Crystal	Space group	Case	Theory	Remark	Result
gaseous InMe(nBu)⁺	-	cation of: butyl(methyl)indium	ωB97M-V//ωB97X-D3(BJ)	-	2S+1 (ground state) 1
clean Mo(110) surface	-	C atom (in CH3Al; bonded to 3 H and Al) of reacted AlHMe2 (split into CH3Al (on Mo), H (on Mo) and CH3 (on Mo)), surface coverage 0.89 nm⁻²	PBEsol ΔSCF on r2SCAN+rVV10 geometries	not checked against measurements; other products may be lower; a charge-transfer final state, so the main line may lie higher	core-level C 1s binding-energy shift (relative to C bonded to 3 H and Al in gaseous AlHMe2, after adding the adsorbate-free surface's work function) -1.59 eV
gas-phase dissociative electron attachment e⁻ + SnCpMe3 → SnMe3 + Cp⁻	-	-	ωB97M-V//ωB97X-D3(BJ)	not checked against measurements	thermodynamic threshold (T = 0 K) 0.66 eV
amorphous Si3N4 with 4.3×10¹⁴ cm⁻² NH2 and 4.3×10¹⁴ cm⁻² NH	-	reaction [C7H5O2]* + MoCl5 → Cl* + [C7H5O2]MoCl4 at a full inhibitor layer of benzoic acid (bound by PhCOOH + NH2* → C7H5O2* + NH3; 4.3 per nm²), less one molecule per cell,, lateral cell area 1.16 nm², under 10 Pa of gas	transition-state theory on HSE06-D3(BJ)//r2SCAN+rVV10	not checked against measurements; its edge-sharing tetrahedra may be unusually reactive; its electronic state is in doubt; one patch of a glass that a learned potential made; the slab has a lower form; with estimated vibrations	log10 of the site-normalised net rate (s⁻¹) at 250 °C, parallel reactions not considered -17.2; log10 of the site-normalised net rate (s⁻¹) at 400 °C, parallel reactions not considered -13.8; log10 of the site-normalised net rate (s⁻¹) at 550 °C, parallel reactions not considered -11.7
bare monoclinic HfO2(-111)	-	reaction Hf(CH3COO)4* + 4 H* (on O) → Hf vacancy holding 4 H + Hf(CH3COO)4(g) at a top Hf atom (originally bonded to 6 O), 1.31 nm² cell	ωB97M-V//r2SCAN+rVV10	not checked against measurements; a state may be metastable; crowded by its periodic images; the last uptake includes an O atom's return to its site	energy required for desorption of the etch product 5.81 eV
amorphous phase of In-Ga-Zn-O with 1:1:4 cation stoichiometry	-	O atom (bonded to 3 In and 1 Zn at 2.15 to 2.39 Å), defect-free, melt-quenched sample 4	LAK on r2SCAN geometries	such values missed their lab check; a learned potential made the glass	¹⁷O quadrupolar coupling constant C_Q 1.28 MHz
glassy SiO2 of low density	-	reaction Si-O + H2O → Si-OH + H-O of one molecule with one Si-O bond, single site chosen for a low-energy TS and product: bond length 1.63 Å, Si under attack bound to 4 O, departing O bound to 2 Si with a bond angle of 160°	rev-vdW-DF2 on r2SCAN+rVV10 geometries	barely checked against measurements; the glass is a bond-switching model; probably about 0.2 eV too low, to judge by coupled cluster on molecules	transition-state energy relative to the gas-phase molecule and pristine glass 0.49 eV; ΔE‡ relative to the molecule's lowest minimum beside the bond 0.99 eV
the reaction COOH* → CO2* + H* on Rh(211)	-	-	rev-vdW-DF2	-	transition-state O–H bond length for the bond being broken 1.43 Å; TS imaginary mode frequency with a frozen slab (absolute value) 1157 cm^-1; q_Bader(ads) at the TS -0.42 e; E_ZPE(TS) − E_ZPE(IS) -0.24 eV
Ru(0001) with a quarter monolayer of atomic oxygen adsorbed at hcp hollows in a (2×2) arrangement	-	C atom (bonded to 2 H, C and Ru) of intact adsorbed (2,4-dimethylpentadienyl)(ethylcyclopentadienyl)ruthenium, surface coverage 0.99 nm⁻²	PBEsol ΔSCF on r2SCAN+rVV10 geometries	its lab check passed, but had no case like this	C 1s binding energy (referenced to the Fermi level, calibrated to one measured line) 283.94 eV
gas-phase reaction ScCp2Cl → ScCp2 + Cl	-	-	a collision-limit estimate on ωB97M-V//PBE0-D3(BJ) with Lindemann falloff	not checked against measurements	common logarithm of an upper bound to k in s⁻¹ at 300 °C, N2 bath gas at 100 Pa -26.6
rutile TiO2	-	vacancy–vacancy defect pair (V_{O}–V_{Ti}), charge -1, spin 1/2, about C1 symmetry, nucleus: O with 3 Ti at 1.95 to 1.98 Å, 2.45 Å from the atom with the most spin	HSE	this charge is never the stable one	atomic p spin population ρp (PAW sphere) 0.092 electrons
aqueous H⁺ dissociation ([Cu(NO3)(H2O)3] = [Cu(NO3)(OH)]⁻ + 2 H2O + H⁺)	-	ligand, in any protonation state: nitrate	DLPNO-CCSD(T)/CBS//B3LYP-D4 plus ωB97M-V/SMD solvation with no outer waters and a literature proton hydration energy	the same calculation in ωB97M-V/SMD missed its lab check; the method's mean absolute error on like measurements is 4.4 log units	pK_a at 25 °C 3.0
O + Pd system (two neutral atoms in free space)	-	lowest state found, referenced to the free atoms	scalar-relativistic ωB97M-V	not checked against measurements	interaction potential at an internuclear distance of 0.5 Å 740.9 eV; interaction potential at an internuclear distance of 0.6 Å 399.4 eV; interaction potential at an internuclear distance of 0.7 Å 220.0 eV; interaction potential at an internuclear distance of 0.8 Å 125.8 eV; interaction potential at an internuclear distance of 0.9 Å 73.87 eV; interaction potential at an internuclear distance of 1 Å 43.49 eV
TaRuSi	Ima2, orthorhombic	r2SCAN-optimized geometry with lattice parameters c < a < b	HSE06 + Boltzmann transport with a constant mean free path	the same calculation in r2SCAN missed its lab check; so anisotropic that a polycrystal's value can lie far from the mean	single-band carrier concentration at 295 K from the absolute value of the mean RH 0.811 ×10²² cm⁻³; μH(295 K) per nm of mean free path 2.71 cm²/(V s)
single magnesium atom on free-standing graphene with a V2(555-777) defect	-	adatom at its binding site	r2SCAN+rVV10	-	q_Bader(Mg) 1.03 e; m_Hirshfeld(Mg) 0.74 Bohr magnetons; net spin magnetization 0.86 Bohr magnetons; shortest Mg-C distance 2.43 Å
surface reaction SiFI3(ads) → SiI3(ads) + F(ads) on C49-TiSi2(021) with Si termination (lattice parameters a < c < b)	-	-	RPBE//rev-vdW-DF2	the path may rise further; only an estimate, as no saddle converged	transition-state level on the energy profile, with the gas-phase reactant as zero 0.56 eV
O vacancy with added NH near the a-HfO2/a-In3GaZn2O8 interface	-	at a depth of 0.5 Å in amorphous In3GaZn2O8 from interface 1	HSE	one site in one model; a metastable level; the glass itself may hold the carrier; the passivant doesn't stay bonded at the defect; this method missed its lab check	defect level (+1/0) above EV of a-In3GaZn2O8 0.38 eV
clean Si(001)-(2×1)	-	reaction GeH4(g) → GeH3* + H* (dissociative adsorption) at the two atoms of one dimer (bare Si and bare Si), in-plane supercell area 2.36 nm²	r2SCAN+rVV10	-	ΔZPE‡ (transition state minus adsorbed state) -0.02 eV; zero-point energy correction to the transition-state energy relative to the separated reactants 0.00 eV; ΔZPE_ads before reaction 0.03 eV; ΔE_ZPE of the product state, referenced to the separated reactants 0.05 eV
Sn-substituted wurtzite Zn0.67Mg0.33O (cation-site fraction 2.08%) with compensating cation vacancies (cation-site fraction 2.08%)	-	stress-free, one Zn30Mg16SnO48 SQS, most favourable unconstrained ferroelectric reversal path identified in a cell of 48 f.u.	r2SCAN+rVV10	-	volume per cation at the transition state 22.71 Å3; ratio of lattice constants c/a at the transition state 1.351; theoretical Eg (at the transition state) 2.15 eV
gas-phase reaction GeMe2(NMe2)2 → GeMe(NMe2)2 + Me	-	-	a collision-limit estimate on PBE0-D3(BJ)	not checked against measurements	upper bound on log10(k∞/s⁻¹) at 200 °C -15.5; upper bound on log10(k∞/s⁻¹) at 300 °C -9.5; upper bound on log10(k∞/s⁻¹) at 400 °C -5.3
vacuum-separated ZrO2 (111) slab containing 5 cation planes and constructed from the non-centrosymmetric orthorhombic structure (space group Pca2_1)	-	polar axis ∥ c, double-sided HF adsorption at 4 per 46 Å² per face	one-shot HSE06 on r2SCAN+rVV10 orbitals and geometries	not checked against measurements; some molecules are loosely bound and turn easily; sensitive to the arrangement of H; the k-mesh can miss a band edge	bulk-based EA of the positively polarized surface 1.72 eV; E_vac − E_CBM(bulk) at the negative polar face 3.99 eV
OH-terminated amorphous InGaZnO4 (restructured, HCl uptake of 1.7 molecules nm⁻²)	-	removal of one surface atom as H2O(g), 1.16 nm² slab cell	HSE06//r2SCAN+rVV10	not checked against measurements; a rebuilt layer, which a real surface needn't reach; an upper bound; one patch of a glass that a learned potential made	E_rem, lowest value among the sites found, any ligands sourced from the surface 0.68 eV
Bi at the Σ5 (310)[001] symmetric tilt grain boundary in fcc Au	-	one solute atom per 0.54 nm²	RPBE	only its sign in r2SCAN was checked against measurements	Rice-Wang ΔW_sep per solute, most favorable free-surface site on either side of the fracture (< 0 embrittling) -0.43 eV
an isolated pair of neutral C and Bi atoms	-	lowest electronic state found, head-on collision, by centre-of-mass energy	scalar-relativistic PBE0	not checked against measurements; lacks spin-orbit coupling, which matters here	apsis of the collision at 1 eV 1.559 Å; apsis of the collision at 3 eV 1.497 Å; apsis of the collision at 10 eV 1.361 Å; apsis of the collision at 30 eV 1.170 Å; apsis of the collision at 100 eV 0.913 Å
the transition state of the gas-phase ligand exchange SiF4 + AlCl3 → SiClF3 + AlCl2F	-	singlet path	ωB97X-D3(BJ)	-	length of the breaking Si–F bond 1.79 Å; Si-F Mayer bond order (breaking bond) 0.66; length of the breaking Al–Cl bond 2.21 Å; Al-Cl Mayer bond order (breaking bond) 0.77; length of the forming Si–Cl bond 2.34 Å; Mayer bond order of the forming Si-Cl bond 0.66
gas-phase reaction [Ga(NEtMe)3]2 → 2 Ga(NEtMe)3	-	-	ωB97M-V//PBE0-D3(BJ)	not checked against measurements	dissociation enthalpy (T = 298 K) 176.7 kJ mol⁻¹; Gibbs energy change on reaction at 298 K and 1 bar 101 kJ mol⁻¹; Gibbs energy change on reaction at 500 K and 1 bar 51 kJ mol⁻¹; Gibbs energy change on reaction at 700 K and 1 bar 2 kJ mol⁻¹
monoclinic HfO2	P21/c	Mn on Hf's site, charge -2, spin 5/2, about C1 symmetry, nucleus: O with 2 Hf at 1.98 to 1.99 Å and 1 Mn at 2.24 Å, 2.24 Å from the atom with the most spin	r2SCAN on HSE06 geometries	in a test radical the isotropic part was over 25% off the all-electron value	isotropic ¹⁷O hyperfine constant A_iso -7.85 MHz; axial component of the ¹⁷O hyperfine tensor, (A∥ − A_iso)/2 -1.45 MHz
(001) CuCl2 surface	-	reaction Cu* + 2 Cl* + 2 Hacac(g) → Cu vacancy + Cu(acac)2(g) + 2 HCl(g) at a top Cu atom (originally bonded to 4 Cl), 1.67 nm² slab cell	r2SCAN+rVV10	this method missed its lab check on which materials etch; a lower magnetic state may exist	overall energy of reaction per atom etched 3.10 eV
the gas-phase reaction Ru(chd)(CO)2 + Si(OH)3(Si(OH)3) → Ru(Si(OH)3)2(chd)(CO)2	-	second reactant: a molecular model of an oxygen vacancy, which is an Si-Si bond; surface modeled: silica; chd: 1,3-cyclohexadiene	ωB97M-V//ωB97X-D3(BJ)	not checked against measurements	ΔH_rxn at 298 K -197.9 kJ mol⁻¹; Gibbs free energy change for the reaction at 100 °C and 1 bar -112.2 kJ mol⁻¹; Gibbs free energy change for the reaction at 200 °C and 1 bar -89.2 kJ mol⁻¹; Gibbs free energy change for the reaction at 300 °C and 1 bar -66.3 kJ mol⁻¹; Gibbs free energy change for the reaction at 400 °C and 1 bar -43.6 kJ mol⁻¹
Al in place of one Si atom 4.5 Å below the Si-terminated hexagonal MoSi2(10-11) surface	-	-	r2SCAN+rVV10 on rescaled rev-vdW-DF2 geometries	the same calculation in rev-vdW-DF2 missed its lab check on pure metals	substitution energy of Al for Si relative to bulk Al and bulk Si 0.05 eV
second transition state for Si–O bond cleavage in Si(OH)F2-OSiH3 (SiO2 cluster model) by H3PO4 in aqueous solution	-	3 further explicit waters, etchant at 1 mol/L, associative path; at this point: H transfer	ωB97M-V/SMD//B3LYP-D4	-	Si-O WBO (bond to leaving group) 0.45; intrinsic atomic orbital partial charge on the central silicon atom 1.98 e; IAO charge on the leaving O -0.89 e
a regular Hf-O bond near the interface of amorphous HfO2 on amorphous InGaZn4O7	-	0.9 Å into the amorphous HfO2 from interface 1, total charge 0, reaction: Hf-O + H2 → Hf-H + H-O	RPBE	one path at one site in one model; an end point may not be fully relaxed; not checked against measurements	EFS − E(site⁰) − E(H2, gas) 1.84 eV